r²SCAN gives monoclinic UCuSb₂ (space group P2₁/m, No. 11) a formation energy of -0.46 eV per atom.

r²SCAN gives tetragonal Pa₂Pt₄BeSi₃ (space group P-4m2, No. 115) a field gradient Vzz (Be) of -0.25 ×10²¹ V/m², a field gradient's asymmetry (Be) of 0.00, a quadrupole coupling size (Be) of 0.316 MHz and a highest NQR line (Be) of 0.158 MHz.

r²SCAN predicts that monoclinic La₄Ti₃O₈S₄ (space group C2, No. 5) has a mean Bader basin volume (La) of 18.5 Å³, a mean Bader basin volume (Ti) of 7.7 Å³, a mean Bader basin volume (O) of 13.3 Å³ and a mean Bader basin volume (S) of 25.8 Å³.

r²SCAN+rVV10 gives orthorhombic BaCuScTe₂S (space group Cmcm, No. 63) an elastic constant (C11) of 100 GPa, an elastic constant (C12) of 33.5 GPa, an elastic constant (C13) of 26.7 GPa, an elastic constant (C22) of 79.4 GPa, an elastic constant (C23) of 37.6 GPa and an elastic constant (C33) of 112 GPa.